Calculated properties

Crystal; Space group; Case; Functional; Remark; Result
ZrTi4N5; R-3m; -; PBEsol; -; "a 3.024 angstrom; c 37.08 angstrom"
GaBP2; R3m; -; MACE-MPA-0 (machine-learned potential); -; formation energy from the elements -0.12 eV/atom
Pb6SeS2Te3; Cm; -; PET-MAD-S 1.6 (machine-learned potential); -; volume 31.5 Å³/atom
hexagonal Li3P; P63/mmc; S substituting for P, 1 in 6; PBE+D3(BJ); doubtful: the moment doesn't fit the electron count, so bands are partly filled on this k-mesh; "net spin magnetic moment per cell 0.852 μB; largest local magnetic moment (spin contribution) 0.014 μB"